First-principles data

WC gives a (110)-oriented cubic CdS surface (F-43m) (t_film = 6.2 Å) (remark: doubtful: it includes the strain energy of another functional's geometry) a specific surface energy of 0.53 J m⁻².